{"compound": "Ca3HfGeO7", "space_group": "I4mm", "system": "on the lattice of Sr3HfGeO7", "method": "HSE06", "computed direct band gap [eV]": 4.305}